DFT results

When the neutral V_Ba defect in Ba2GeTe5 (Cm) (supercell size: 32 atoms, reference: pure elements) is calculated with MS1 (remark: doubtful: it includes the strain energy of another functional's geometry), the defect formation enthalpy ΔH_f is 4.79 eV.
When the (010) Bi3TeSe3 surface (P2_1/m) (slab thickness = 8.1 Å) is calculated with r²SCAN, the CBM depth below vacuum is 4.23 eV.
When WAlN2 (P3m1) is calculated with optB88-vdW, the electronic DOS in a window of about ±0.2 eV centered on the Fermi energy is 0.250 states/eV per atom.
When the Ag_Mg defect in wurtzite-derived Mg2PN3 (on 1 of 16 sublattice sites) is calculated with HSE06, the a-axis lattice constant is 9.746 Å, the cell length b is 5.673 Å, the c is 4.705 Å, the average distance from the impurity site to the 4 nearest atoms is 2.247 Å and the relative change in volume per atom is 0.890 %.
When Ta substituting for V in YVO4 (I41/amd) (16.7% Ta) is calculated with HSE12s, the calculated largest energy gap near the Fermi level is 4.956 eV and the calculated HOMO-LUMO gap is 4.956 eV. Experiment gives undoped YVO4 (I41/amd) an optical gap of 4.0 eV (absorption edge, approximate).
When the (110) surface of VMnCoSi (F-43m) (5.9 Å film) is calculated with PBEsol+DMFT, the calculated E_gap is 0.00 eV.
We ran GGA-PBEsol on the (100) MgZn2S2Se surface (Imm2) (slab thickness = 5.8 Å) and found that its CBM depth below vacuum is 3.51 eV.
We ran PET-MAD-S 1.6 (machine-learned potential) on Ge substituting for B in BaScB2O6 (R-3) (1 in 8) and found that its substitution energy is 1.72 eV.